the surface reaction CH3CH(CH2)OH_ads → CH3CH(CH)OH_ads + H_ads on single-crystal Rh(111) was studied in rev-vdW-DF2 (remark: not checked against measurements), where its reaction energy (each species adsorbed separately) equals -0.20 eV. Within optB88-vdW//r²SCAN+rVV10, the reaction CH3S* → CH3* + S* at a full inhibitor layer of methanethiol (bound by MeSH → CH3S* + ½ H2; 6.3 per nm²) on bare Ru(0001) (1.57 nm² cell) (remark: r2SCAN+rVV10 missed its lab check on layers' densities and losses; the products may lie far above their lowest places) is found to have a reaction energy (to the adsorbed products) of 0.04 eV. the reaction Mo(acac)2* + O* → Mo(acac)* + CH3C(O)2CHC(CH3)O* on Mo(321) (acac: acetylacetonate) was studied in optB88-vdW//rev-vdW-DF2 (remark: this method puts whole depositions too far uphill), where its reaction energy (each species adsorbed separately) equals 0.42 eV. Within rev-vdW-DF2//r²SCAN+rVV10, the reaction [C4H9S]* + WCl5 → Cl* + [C4H9S]WCl4 at a full inhibitor layer of butanethiol (bound by BuSH → C4H9S* + ½ H2; 5.6 per nm²), less one molecule per cell, on bare TiN(100) (1.78 nm² cell) (remark: not checked against measurements; in the adsorbed product the ligand only bridges to the surface; other bonds change too; the reference layer relaxed to a lower form) is found to have a reaction energy (from the separated reactants to the adsorbed products) of -0.61 eV. Within HSE06-D3(BJ)//r²SCAN+rVV10, the reaction [C2H3O2]* + Hf(NMe2)4 → NMe2* + [C2H3O2]Hf(NMe2)3 (Hf(NMe2)4 = tetrakis(dimethylamido)hafnium) at a full inhibitor layer of acetic acid (bound by AcOH + OH* → C2H3O2* + H2O; 3.4 per nm²) on a-SiO2 with a surface OH coverage of 4.1 per nm² (surface cell area 1.45 nm²) (remark: not checked against measurements; one patch of a glass that a learned potential made; the slab has a lower form) is found to have a reaction energy (from the separated reactants to the adsorbed products) of -1.75 eV and a reaction energy (from the separated reactants to the separated products) of -0.72 eV. Within rev-vdW-DF2, decomposition of adsorbed CCCCC to adsorbed CCCC and adsorbed atomic carbon on Al-terminated Al3Ti(110) (remark: not checked against measurements) is found to have a reaction energy (each species adsorbed separately) of 0.71 eV. Within rev-vdW-DF2 on r²SCAN+rVV10 geometries, the reaction Mg-O + H2O → Mg-OH + H-O of one molecule with one Mg-O bond in amorphous MgAl2O4 (at one 1.97 Å bond picked for a low transition state, with the attacked Mg bonded to 5 O, and the leaving O to 1 Al and 2 Mg at angles of 94° and 137° to the bond) (remark: the same calculation in r2SCAN+rVV10 missed its lab check on reaction energies; a learned potential made the glass; other bonds change too; the search is unsure in glasses with a metal; the molecule falls apart with no barrier; the attacked bond doesn't fully break) is found to have a reaction energy (from the free gas and the empty glass, negative if favourable) of -0.23 eV. Within r²SCAN+rVV10, the reaction SiH3* + H* → SiH2* + H2(g) (elimination from an adsorbed fragment; the group's H leaves with the other site's H) at the two atoms of one dimer (Ge-SiH3 and Ge-H) on otherwise H-covered Si(001)-2×1 (2.36 nm² cell) (remark: not checked against measurements) is found to have a reaction energy (to the separated products, at the best site found) of 1.17 eV. bond cleavage in CHNH* yielding CH* and NH* on a hexagonal MoSi2(10-11) surface terminated by Si atoms was studied in RPBE//rev-vdW-DF2 (remark: not checked against measurements), where its reaction energy (each species adsorbed separately) equals -0.37 eV. Within RPBE//rev-vdW-DF2, the reaction CuH* → Cu* + H* on Al-terminated θ-CuAl2(001) (remark: this method puts whole depositions too far uphill; the surface itself rearranges) is found to have a reaction energy (each species adsorbed separately) of 0.32 eV. Within r²SCAN+rVV10, the reaction PH2(tBu) → PH2* + tBu* (opening one of the surface's Si-Si bonds; PH2(tBu) = (tert-butyl)phosphine) on 2×1-reconstructed Si(100) with both atoms of each dimer terminated by one H apiece (surface cell area 1.18 nm²) (remark: not checked against measurements) is found to have a reaction energy (from the separated reactants to the adsorbed products, with the surface annealed) of -0.16 eV. Within RPBE//rev-vdW-DF2, SiH3Cl_ads → SiH3_ads + Cl_ads on silicon-terminated CoSi2(111) (remark: not checked against measurements) is found to have a reaction energy (each species adsorbed separately) of -0.46 eV. cyclo[CH(SiH)CHCHCHCH]* decomposition to (Cp)* and SiH* over Si-terminated TiSi(210) (indexed with b < c < a) was studied in r²SCAN+rVV10//rev-vdW-DF2 (remark: not checked against measurements), where its reaction energy (each species adsorbed separately) equals -0.27 eV. CH3C(a) → CH3(a) + C(a) on a tetragonal WSi2(112) slab terminated by Si was studied in r²SCAN+rVV10//rev-vdW-DF2 (remark: not checked against measurements; the surface itself rearranges), where its reaction energy (each species adsorbed separately) equals 0.34 eV. the elementary step CH3CH* + O* → CH3C* + OH* on Cu(111) was studied in RPBE//rev-vdW-DF2 (remark: not checked against measurements), where its reaction energy (each species adsorbed separately) equals -0.40 eV. The reaction C4H4N* + H2 → pyrrole + H* at a full inhibitor layer of pyrrole (bound by pyrrole + OH* → C4H4N* + H2O; 2.7 per nm²) on a-Al2O3 with a surface OH coverage of 7.2 per nm² (surface cell area 1.11 nm²) was studied in HSE06-D3(BJ)//r²SCAN+rVV10 (remark: r2SCAN+rVV10 missed its lab check on layers' densities and losses; one patch of a glass that a learned potential made; the slab has a lower form), where its reaction energy (from the separated reactants to the adsorbed products) equals 0.78 eV, its reaction energy (from the separated reactants to the separated products) equals 1.54 eV and its desorption energy of the gaseous product equals 0.76 eV. Within RPBE//rev-vdW-DF2, the reaction Ti(N(CH3)2)3(Cp)* + H* → Ti(N(CH3)2)2(Cp)* + HN(CH3)2* on Si-terminated C49-TiSi2(021) (axes a < c < b) (remark: this method puts whole depositions too far uphill) is found to have a reaction energy (each species adsorbed separately) of -0.47 eV. the elementary step CH2* + O* → CH* + OH* on Ir(211) was studied in rev-vdW-DF2 (remark: not checked against measurements), where its reaction energy (each species adsorbed separately) equals -0.11 eV. the reaction chain-C6* → CCCCC* + C* on Si-terminated NbSi2(10-12) (chain-C6: a chain of bare carbon atoms) was studied in optB88-vdW//rev-vdW-DF2 (remark: not checked against measurements), where its reaction energy (each species adsorbed separately) equals 0.72 eV. Within RPBE//r²SCAN+rVV10, the etch step *WO2F + *F → WO2F2(g) (the W is an adatom, and takes F from the terrace) on W(110) with 3.5 F per nm² on its terrace (1.13 nm² cell) (remark: not checked against measurements; other bonds change too) is found to have a reaction energy (to the separated products) of 2.40 eV, a reaction energy (to the adsorbed products, before desorption) of -0.08 eV and a desorption energy of the gaseous product of 2.48 eV. Within RPBE//rev-vdW-DF2, the surface reaction Ni(CO)3(a) → Ni(CO)2(a) + CO(a) over Ni-terminated Ni2Si(100) (δ phase, axes b < a < c) (remark: this method puts whole depositions too far uphill) is found to have a reaction energy (each species adsorbed separately) of -0.34 eV. the reaction Ru(CH2C(CH)CH2)* → Ru* + CH2C(CH)CH2* on Ru/Si-terminated CsCl-type RuSi(110) was studied in rev-vdW-DF2 (remark: this method puts whole depositions too far uphill), where its reaction energy (each species adsorbed separately) equals 1.15 eV. the reaction Ti(CH3CH(CH3)O)4* → Ti(CH3CH(CH3)O)3* + CH3CH(CH3)O* on Al-terminated γ-TiAl(110) was studied in r²SCAN+rVV10//rev-vdW-DF2 (remark: this method puts whole depositions too far uphill; the slab's lower magnetic state isn't used), where its reaction energy (each species adsorbed separately) equals 0.29 eV. The reaction [C4H9O3P]H* + Ru(EtCp)2 → [C4H9O3P]Ru(EtCp)* + EtCpH (Ru(EtCp)2 = bis(ethylcyclopentadienyl)ruthenium) at a full inhibitor layer of butylphosphonic acid (bound by BuPO3H2 + OH* → PC4H10O3* + H2O; 4.7 per nm²), less one molecule per cell, on a-Ta2O5 with a surface OH coverage of 4.7 per nm² (surface cell area 1.27 nm²) was studied in ωB97M-V//r²SCAN+rVV10 (remark: not checked against measurements; one patch of a glass that a learned potential made; the reference layer relaxed to a lower form; the separated products may be too high; the slab has a lower form), where its reaction energy (from the separated reactants to the separated products) equals 1.86 eV. Within rev-vdW-DF2, Al(CH3)2Cl_ads → Al(CH3)2_ads + Cl_ads on aluminum-terminated Al3Ta(110) (remark: this method puts whole depositions too far uphill) is found to have a reaction energy (each species adsorbed separately) of 0.43 eV. Within rev-vdW-DF2//r²SCAN+rVV10, the reaction [C5H7O2]* + Ru(tmm)(CO)3 → [C5H7O2]Ru(tmm)(CO)2* + CO (Ru(tmm)(CO)3 = tricarbonyl(trimethylenemethane)ruthenium) at a full inhibitor layer of acetylacetone (enol) (bound by Hacac + OH* → C5H7O2* + H2O; 2.8 per nm²), less one molecule per cell, on wurtzite CoO(0001) with 5.7 bridging OH per nm² (a model of cobalt's native oxide) (1.40 nm² cell) (remark: not checked against measurements; other bonds change too; this method nearly closes the oxide's gap) is found to have a reaction energy (from the separated reactants to the adsorbed products) of 1.34 eV and a reaction energy (from the separated reactants to the separated products) of 1.50 eV. The reaction NH2* + H* → NH3(g) (recombinative desorption) at two neighbouring top atoms (Ga-NH2 and Ga-H) on otherwise H-covered GaN(0001), with one In atom in the nearest like top site that isn't bonded to the site (H on three top atoms in four, 1.05 nm² cell) was studied in ωB97M-V//r²SCAN+rVV10 (remark: not checked against measurements), where its reaction energy (to the separated products) equals 2.84 eV, its reaction energy (to the adsorbed products, before desorption) equals 1.00 eV and its desorption energy of the gaseous product equals 1.84 eV.